gas-phase dissociative ionization e⁻ + NbCl4(NHtBu) → NbCl4⁺ + NHtBu + 2 e⁻ / PBE0-D3(BJ)//ωB97X-D3(BJ) (remark: not checked against measurements) / thermodynamic threshold (T = 0 K): 10.38 eV
gas-phase ion-pair formation e⁻ + AsMe2(OtBu) → AsMe2⁻ + OtBu⁺ (rearranged) + e⁻ / PBE0-D3(BJ)//ωB97X-D3(BJ) (remark: not checked against measurements) / thermodynamic threshold (T = 0 K): 8.31 eV
gas-phase dissociative electron attachment e⁻ + SiCl3(iPr-amd) → SiCl2(iPr-amd)⁻ (rearranged) + Cl, iPr-amd: N,N'-diisopropylacetamidinato / PBE0-D3(BJ)//ωB97X-D3(BJ) (remark: not checked against measurements) / thermodynamic threshold (T = 0 K): 2.48 eV
gas-phase dissociative ionization e⁻ + Cu(nacnac)(OH2) → Cu(OH2) + nacnac⁺ (rearranged) + 2 e⁻, nacnac: N,N'-dimethyl-2,4-pentanediiminato / PBE0-D3(BJ)//ωB97X-D3(BJ) (remark: not checked against measurements) / thermodynamic threshold (T = 0 K): 7.85 eV
gas-phase dissociative electron attachment e⁻ + La(SiMe3)Cl2 → La(SiMe3)Cl⁻ + Cl / ωB97M-V//ωB97X-D3(BJ) (remark: not checked against measurements) / thermodynamic threshold (T = 0 K): 4.46 eV
dissociative electron ionisation of an isolated Fe(CO)4(PF3) molecule into Fe(CO)4⁺, neutral PF3 and 2 outgoing electrons / ωB97M-V//ωB97X-D3(BJ) (remark: not checked against measurements; far from the other functionals; the double hybrid and the other functionals disagree; a ground state's spin is unsure) / thermodynamic threshold (T = 0 K): 8.36 eV
the gas-phase dissociative ionization e⁻ + TeH(OtBu) → Te(OtBu) + H⁺ + 2 e⁻ / CCSD(T)//ωB97X-D3(BJ) (remark: not checked against measurements) / thermodynamic threshold (T = 0 K): 16.21 eV
the gas-phase dissociative electron attachment e⁻ + NbF4(NHMe) → NbF3(NHMe)⁻ + F / CCSD(T)//ωB97X-D3(BJ) (remark: not checked against measurements) / thermodynamic threshold (T = 0 K): 4.31 eV